Computed values

## As$_2$CaRhRu in I$\bar{4}$m2
r2SCAN results
ρ × λ parallel to the c axis: 16.09 10⁻¹⁶ Ω m²

## LaPtAl3 in I4mm
r2SCAN results
ρ × λ parallel to the c axis: 16.47 10⁻¹⁶ Ω m²